Relaxed structures from a DFT study of N on O's site next to interstitial Cu in Al2O3 (R-3c)

They can include metastable forms, forms that only their symmetry keeps from distorting, and reference structures, such as a clean host or a free molecule. Many lattices were held, and may come from another functional. Learned potentials proposed many of the starting structures, and made any amorphous part.

A supercell with the defect (76 Al, 1 Cu, 1 N and 113 O atoms, charge +3, net moment 3 μB), relaxed in HSE06:
191
Lattice="4.7596 10.9917 -4.3321 7.1393 -9.6178 -4.3321 -11.8989 -1.374 -4.3321" pbc="T T T"
Al -0.001 0.001 -11.071
Al 0.011 -2.742 -10.602
Al -2.378 1.38 -10.6
Al 2.372 1.378 -10.581
O 1.648 -2.859 -9.751
O -3.174 -2.804 -9.762
O -0.726 -1.265 -9.75
O 6.208 0.016 -9.786
O -3.104 5.38 -9.758
O -3.101 -5.362 -9.742
O -0.944 -4.107 -9.748
O 4.024 -1.257 -9.745
O -3.369 -0.04 -9.737
O 1.451 0.003 -9.743
O -0.748 1.248 -9.733
O 4.027 1.266 -9.747
O -3.118 2.848 -9.75
O 1.643 2.864 -9.745
O -0.934 4.102 -9.744
Al 7.154 -1.364 -9.116
Al -4.736 -5.591 -8.905
Al 0.019 -5.505 -8.907
Al 2.371 -1.373 -8.912
Al -2.323 -1.327 -8.908
Al -0.005 2.737 -8.896
Al -4.757 2.784 -8.909
Al 4.759 2.756 -8.915
Al -2.399 6.854 -8.884
Cu -4.803 -2.753 -8.71
Al 9.559 0.012 -8.464
Al -4.763 -8.27 -8.417
Al -2.306 -4.158 -8.41
Al 2.374 -4.12 -8.432
Al 0.013 0.006 -8.419
Al 4.737 0.008 -8.45
Al -4.778 0.137 -8.362
Al -2.381 4.116 -8.415
Al 2.379 4.112 -8.418
Al -4.769 8.249 -8.413
O 7.934 -2.659 -7.668
O 7.88 -0.088 -7.7
O -3.841 -9.618 -7.571
O -6.409 -8.355 -7.58
O -1.656 -8.354 -7.574
O 0.733 -6.753 -7.584
O -4.03 -6.742 -7.578
O -6.193 -5.49 -7.587
O -1.45 -5.509 -7.576
O 3.308 -5.483 -7.581
O -4.007 -4.16 -7.567
O 0.719 -4.231 -7.594
O 5.506 -4.213 -7.572
O -6.352 -2.714 -7.575
O -1.685 -2.618 -7.586
O 3.094 -2.631 -7.582
O -3.967 -1.4 -7.608
O 0.914 -1.372 -7.58
O 5.681 -1.398 -7.642
O 10.426 -1.376 -7.574
O -6.418 -0.132 -7.568
O -1.688 -0.126 -7.581
O 3.111 -0.116 -7.569
O -4.012 1.519 -7.564
O 0.723 1.48 -7.574
O 5.493 1.47 -7.585
O 10.238 1.485 -7.569
O -6.207 2.739 -7.594
O -1.458 2.745 -7.576
O 3.306 2.741 -7.582
O 8.071 2.761 -7.589
O -4.034 4.017 -7.585
O 0.726 4.002 -7.587
O 5.498 3.998 -7.58
O -6.419 5.605 -7.582
O -1.66 5.603 -7.581
O 3.115 5.602 -7.589
O -3.842 6.873 -7.584
O 0.934 6.858 -7.562
O -6.419 8.13 -7.581
O -1.665 8.131 -7.555
O -4.036 9.733 -7.583
Al 4.72 -2.751 -6.779
Al 9.573 -2.805 -6.785
Al 7.157 1.403 -6.82
Al -0.004 5.473 -6.75
Al -7.148 -6.88 -6.737
Al -2.372 -6.879 -6.724
Al 2.383 -6.86 -6.747
Al 0.014 -2.754 -6.739
Al 7.21 -1.392 -6.652
Al -7.147 1.399 -6.727
Al -2.369 1.39 -6.717
Al 2.373 1.376 -6.741
Al -4.765 5.498 -6.744
Al 4.767 5.488 -6.749
Al -2.396 9.639 -6.747
Al -4.758 -2.759 -6.412
Al 2.391 -9.59 -6.261
Al 0.003 -5.499 -6.257
Al 4.759 -5.504 -6.269
Al 2.369 -1.368 -6.261
Al -9.52 2.73 -6.259
Al -0.002 2.745 -6.253
Al 4.749 2.752 -6.269
Al 2.403 6.846 -6.264
Al -2.402 6.866 -6.254
Al 7.138 6.868 -6.258
Al -4.776 -5.542 -6.218
Al -2.318 -1.368 -6.205
Al -7.173 -1.327 -6.19
Al -4.757 2.761 -6.248
N 6.337 -0.022 -5.512
O 1.679 8.355 -5.467
O 4.049 -9.721 -5.431
O 1.655 -8.126 -5.414
O 6.415 -8.135 -5.412
O -0.926 -6.866 -5.414
O 3.837 -6.864 -5.421
O -3.115 -5.593 -5.425
O 1.652 -5.606 -5.423
O 6.404 -5.621 -5.418
O -5.474 -4.041 -5.352
O -0.727 -4.004 -5.431
O 4.051 -3.997 -5.417
O -8.039 -2.751 -5.425
O 6.309 -2.755 -5.441
O -3.282 -2.717 -5.362
O 1.468 -2.75 -5.418
O -10.238 -1.485 -5.41
O -5.519 -1.486 -5.358
O -0.701 -1.486 -5.413
O 4.062 -1.495 -5.402
O -7.88 0.136 -5.401
O -3.124 0.092 -5.435
O 1.662 0.112 -5.401
O -10.448 1.381 -5.402
O -5.684 1.375 -5.426
O -0.926 1.365 -5.415
O 3.819 1.395 -5.412
O -7.869 2.646 -5.416
O -3.108 2.632 -5.408
O 1.643 2.635 -5.411
O 6.404 2.598 -5.407
O -5.49 4.238 -5.42
O -0.732 4.231 -5.414
O 4.038 4.23 -5.422
O -3.306 5.498 -5.411
O 1.462 5.479 -5.427
O 6.219 5.494 -5.425
O -0.73 6.748 -5.448
O 4.038 6.751 -5.415
O 6.42 8.356 -5.412
O 3.85 9.615 -5.416
Al 4.763 -8.236 -4.588
Al -2.356 -4.133 -4.559
Al 2.359 -4.133 -4.579
Al -9.529 0.007 -4.557
Al -4.762 0.024 -4.555
Al 0.01 0.002 -4.561
Al -2.386 4.122 -4.578
Al 2.388 4.116 -4.583
Al 4.772 8.234 -4.58
Al 4.638 0.05 -4.537
Al 2.382 -6.861 -4.105
Al 4.687 -2.817 -4.081
Al 0.014 -2.748 -4.086
Al -7.146 1.384 -4.079
Al -2.37 1.383 -4.081
Al 2.348 1.397 -4.085
Al 0.007 5.466 -4.12
Al 4.769 5.488 -4.106
Al -4.761 -2.749 -3.931
O 3.115 -5.376 -3.262
O 0.926 -4.128 -3.254
O -1.636 -2.866 -3.259
O -6.217 0.013 -3.252
O -1.45 0.001 -3.259
O -4.027 1.269 -3.256
O 3.128 5.356 -3.257
O 3.094 -2.858 -3.243
O 0.734 -1.26 -3.244
O -4.025 -1.249 -3.23
O 3.313 -0.004 -3.231
O 0.726 1.263 -3.241
O -1.647 2.869 -3.249
O 3.108 2.853 -3.243
O 0.928 4.123 -3.24
Al -2.353 -1.371 -2.425
Al 2.366 -1.378 -2.388
Al -0.001 2.747 -2.406
Al 0.009 0.002 -1.919

A supercell with the defect (76 Al, 1 Cu, 1 N and 113 O atoms, charge +3, net moment 1 μB), relaxed in HSE06:
191
Lattice="4.7596 10.9917 -4.3321 7.1393 -9.6178 -4.3321 -11.8989 -1.374 -4.3321" pbc="T T T"
Al 0.001 0.003 -11.07
Al 0.009 -2.74 -10.602
Al -2.368 1.388 -10.595
Al 2.375 1.38 -10.577
O 1.646 -2.859 -9.751
O -3.183 -2.792 -9.759
O 6.208 0.014 -9.782
O -3.103 5.384 -9.757
O -3.103 -5.357 -9.741
O -0.948 -4.103 -9.748
O -0.724 -1.262 -9.748
O 4.022 -1.256 -9.746
O -3.332 -0.007 -9.74
O 1.454 0.004 -9.741
O -0.738 1.252 -9.732
O 4.031 1.268 -9.737
O -3.112 2.859 -9.748
O 1.645 2.868 -9.742
O -0.933 4.103 -9.74
Al 7.153 -1.367 -9.109
Al -4.739 -5.595 -8.909
Al 0.017 -5.504 -8.907
Al 2.371 -1.374 -8.911
Al -2.323 -1.31 -8.911
Al -0.002 2.739 -8.892
Al -4.755 2.791 -8.909
Al 4.758 2.761 -8.911
Al -2.4 6.857 -8.883
Cu -4.795 -2.758 -8.705
Al 9.555 0.013 -8.458
Al -4.763 -8.269 -8.417
Al -2.301 -4.151 -8.413
Al 2.372 -4.123 -8.434
Al 0.016 0.008 -8.418
Al 4.739 0.007 -8.444
Al -4.802 0.142 -8.403
Al -2.38 4.117 -8.414
Al 2.38 4.111 -8.414
Al -4.768 8.251 -8.411
O 7.922 -2.654 -7.662
O 5.668 -1.407 -7.65
O 7.877 -0.091 -7.691
O -3.839 -9.614 -7.569
O -6.406 -8.352 -7.578
O -1.656 -8.351 -7.569
O 0.73 -6.752 -7.582
O -4.03 -6.735 -7.577
O -6.193 -5.49 -7.585
O -1.453 -5.505 -7.575
O 3.306 -5.485 -7.582
O 0.716 -4.232 -7.595
O 5.502 -4.216 -7.571
O -4.013 -4.139 -7.58
O -6.348 -2.718 -7.582
O -1.689 -2.611 -7.584
O 3.087 -2.634 -7.584
O -3.989 -1.398 -7.641
O 0.913 -1.372 -7.578
O 10.422 -1.374 -7.571
O -6.426 -0.13 -7.567
O -1.687 -0.126 -7.574
O 3.111 -0.119 -7.567
O -4.021 1.513 -7.568
O 0.726 1.481 -7.571
O 10.245 1.487 -7.572
O -6.211 2.745 -7.588
O -1.457 2.744 -7.574
O 3.312 2.738 -7.58
O 8.076 2.762 -7.587
O -4.034 4.018 -7.583
O 0.728 4.003 -7.585
O 5.496 3.996 -7.582
O -6.421 5.607 -7.581
O -1.66 5.604 -7.581
O 3.113 5.602 -7.588
O -3.842 6.874 -7.583
O 0.934 6.859 -7.563
O -6.419 8.131 -7.58
O -1.666 8.132 -7.554
O -4.035 9.736 -7.579
O 5.505 1.449 -7.549
Al 4.709 -2.755 -6.78
Al 9.564 -2.801 -6.788
Al 7.181 1.403 -6.783
Al -7.15 -6.879 -6.735
Al -2.373 -6.875 -6.723
Al 2.381 -6.862 -6.745
Al 0.014 -2.755 -6.738
Al -7.147 1.401 -6.727
Al -2.377 1.389 -6.721
Al 2.378 1.373 -6.737
Al -4.767 5.499 -6.744
Al -0.005 5.473 -6.748
Al 4.766 5.487 -6.747
Al -2.395 9.638 -6.743
Al 7.176 -1.388 -6.647
Al -4.764 -2.75 -6.407
Al 2.39 -9.592 -6.256
Al 0.002 -5.498 -6.256
Al 4.757 -5.509 -6.271
Al 2.366 -1.371 -6.258
Al -9.521 2.733 -6.258
Al -0.002 2.741 -6.25
Al -4.761 2.759 -6.251
Al 4.758 2.751 -6.263
Al 2.402 6.847 -6.262
Al -2.403 6.866 -6.253
Al 7.138 6.869 -6.257
Al -4.782 -5.544 -6.214
Al -2.306 -1.364 -6.198
Al -7.178 -1.317 -6.189
N 6.361 -0.015 -5.491
O 1.677 8.354 -5.465
O 4.048 -9.722 -5.429
O 1.652 -8.13 -5.409
O 6.415 -8.135 -5.411
O -0.929 -6.863 -5.411
O 3.836 -6.867 -5.421
O -3.118 -5.586 -5.43
O 1.65 -5.609 -5.422
O 6.402 -5.623 -5.418
O -5.473 -4.038 -5.353
O -0.73 -4.003 -5.431
O 4.049 -4.004 -5.418
O 1.465 -2.754 -5.417
O 6.308 -2.759 -5.432
O -8.037 -2.748 -5.425
O -3.284 -2.711 -5.368
O -10.237 -1.484 -5.408
O -5.523 -1.482 -5.358
O -0.695 -1.485 -5.408
O 4.048 -1.51 -5.401
O -7.884 0.141 -5.398
O -3.127 0.089 -5.437
O 1.664 0.111 -5.399
O -10.449 1.384 -5.4
O -5.688 1.376 -5.422
O -0.928 1.363 -5.413
O 3.829 1.385 -5.407
O -7.872 2.648 -5.414
O -3.11 2.63 -5.409
O 1.648 2.632 -5.41
O 6.412 2.638 -5.409
O -5.492 4.238 -5.42
O -0.733 4.23 -5.413
O 4.037 4.231 -5.421
O -3.308 5.497 -5.411
O 1.46 5.48 -5.424
O 6.217 5.501 -5.423
O -0.73 6.746 -5.449
O 4.037 6.753 -5.414
O 6.421 8.358 -5.41
O 3.848 9.614 -5.415
Al 4.763 -8.239 -4.583
Al -2.358 -4.131 -4.559
Al 2.356 -4.137 -4.578
Al -9.531 0.009 -4.553
Al -4.764 0.027 -4.553
Al 0.013 0.005 -4.557
Al -2.388 4.12 -4.579
Al 2.387 4.116 -4.582
Al 4.771 8.236 -4.579
Al 4.647 0.025 -4.539
Al 2.383 -6.866 -4.101
Al 4.684 -2.824 -4.086
Al 0.014 -2.747 -4.084
Al -7.147 1.385 -4.077
Al -2.371 1.381 -4.082
Al 2.356 1.393 -4.083
Al 0.003 5.467 -4.118
Al 4.767 5.49 -4.105
Al -4.762 -2.748 -3.926
O 3.113 -5.377 -3.26
O 0.924 -4.128 -3.254
O -1.638 -2.865 -3.26
O -1.45 0.001 -3.258
O -4.028 1.268 -3.255
O 3.124 5.359 -3.256
O 3.094 -2.861 -3.241
O 0.735 -1.26 -3.241
O -4.026 -1.248 -3.228
O -6.218 0.013 -3.249
O 3.316 -0.01 -3.23
O 0.73 1.263 -3.239
O -1.648 2.868 -3.25
O 3.107 2.854 -3.242
O 0.927 4.124 -3.239
Al -2.354 -1.37 -2.421
Al 2.367 -1.38 -2.386
Al -0.001 2.745 -2.405
Al 0.009 0.002 -1.916
